Simulation summary

* Fe6Al3V2Si [#65]: r2SCAN largest normal-mode wavenumber at the simulation cell's Brillouin-zone center 429.5 1/cm, energy of mixing ΔE_mix (reference states: Fe2AlSi and Fe2AlV, both in space group P4/mmm) -54.36 meV per atom
* Rb2Au2SeS3 [#38]: r2SCAN largest normal-mode wavenumber at the simulation cell's Brillouin-zone center 326.4 1/cm, energy of mixing ΔE_mix (reference states: RbAuS2 and RbAuSe2, both in space group P4/mbm) 3.915 meV per atom
* La4LuSc3O12 [#2]: HSE06 largest normal-mode wavenumber at the simulation cell's Brillouin-zone center 666.5 1/cm, energy of mixing ΔE_mix (reference states: LaLuO3 and LaScO3, both in space group Pnma) 7.159 meV per atom
* Ag2LiRhH6 [Fm-3m]: PBEsol largest normal-mode wavenumber at the simulation cell's Brillouin-zone center 2088 1/cm, Poisson's ratio (Hill) 0.404, isotropic aggregate VP 3.952 km s⁻¹, polycrystalline shear wave velocity 1.587 km s⁻¹, ΘD (elastic) 263.6 K
* PtSiO3 [#12]: r²SCAN+rVV10 largest normal-mode wavenumber at the simulation cell's Brillouin-zone center 925.7 1/cm
* Li4Zn4As3P [#8]: HSE06 largest normal-mode wavenumber at the simulation cell's Brillouin-zone center 329.0 1/cm, energy of mixing ΔE_mix (reference states: LiZnAs and LiZnP, both in space group P63mc) 3.038 meV per atom
* BaSrNb4O12 [#10]: HSE06 largest normal-mode wavenumber at the simulation cell's Brillouin-zone center 871.2 1/cm
* Ac4N2O2BrCl [#8]: r2SCAN largest normal-mode wavenumber at the simulation cell's Brillouin-zone center 504.9 1/cm, energy of mixing ΔE_mix (reference states: Ac2NOCl and Ac2NOBr, both in space group P3m1) 3.771 meV per atom
* CuBS2 [#122]: r2SCAN largest normal-mode wavenumber at the simulation cell's Brillouin-zone center 653.9 1/cm
* Ti2Cd [#12]: r2SCAN largest normal-mode wavenumber at the simulation cell's Brillouin-zone center 298.8 1/cm
* AlO [#139]: PBEsol+D3(BJ)-ATM largest normal-mode wavenumber at the simulation cell's Brillouin-zone center 724.4 1/cm
* SrPbBr4 [#123]: r2SCAN largest normal-mode wavenumber at the simulation cell's Brillouin-zone center 132.6 1/cm
* Sr3CaPb2Sn2O12 [#1]: PBEsol largest normal-mode wavenumber at the simulation cell's Brillouin-zone center 639.1 1/cm, energy of mixing ΔE_mix (reference states: Sr2PbSnO6 and Ca2PbSnO6, both in space group P21/c) 5.256 meV per atom
* Ni2VSi3 [#115]: PET-OMat-S (machine-learned potential) largest normal-mode wavenumber at the simulation cell's Brillouin-zone center 370.4 1/cm
* NiCd3O4 [#47]: PBEsol largest normal-mode wavenumber at the simulation cell's Brillouin-zone center 510.5 1/cm, maximum spin magnetic moment on a single atom 1.431 μ_B
* MnCoNi4 [#25]: MEAM (force field) largest normal-mode wavenumber at the simulation cell's Brillouin-zone center 310.1 1/cm
* Zn2Al [#63]: SevenNet-l3i5 (machine-learned potential) (remark: doubtful: it relaxed to a cell whose proportions differ from the given one's by over 8%) largest normal-mode wavenumber at the simulation cell's Brillouin-zone center 259.2 1/cm
* Zn3SO2 [Pm]: PBEsol largest normal-mode wavenumber at the simulation cell's Brillouin-zone center 521.3 1/cm, energy of mixing ΔE_mix (reference states: ZnO and ZnS, both in space group R3m) 92.84 meV per atom
* CsKPbF6 [#156]: PBEsol largest normal-mode wavenumber at the simulation cell's Brillouin-zone center 488.5 1/cm
* Sr5CaGe2O2 [#139]: r2SCAN largest normal-mode wavenumber at the simulation cell's Brillouin-zone center 372.1 1/cm
* CuAuSn2Sb2 [P-4m2]: HSE06 (remark: doubtful) largest normal-mode wavenumber at the simulation cell's Brillouin-zone center 129.1 1/cm
* Cs2TaOBr5 [#107]: MACE-MPA-0 (machine-learned potential) largest normal-mode wavenumber at the simulation cell's Brillouin-zone center 935.2 1/cm
* BaSr2Ca3As6 [#155]: PBEsol largest normal-mode wavenumber at the simulation cell's Brillouin-zone center 226.8 1/cm, energy of mixing ΔE_mix (reference states: BaCaAs2 and SrCaAs2, both in space group P-6m2) 6.108 meV per atom, isotropic shear modulus μ (Hill approximation) 26.66 GPa, VRH Young's modulus 66.67 GPa, Poisson's ratio (Hill) 0.250, isotropic aggregate VP 4.335 km s⁻¹
* LiCuGa2S4 [#82]: PBEsol largest normal-mode wavenumber at the simulation cell's Brillouin-zone center 412.6 1/cm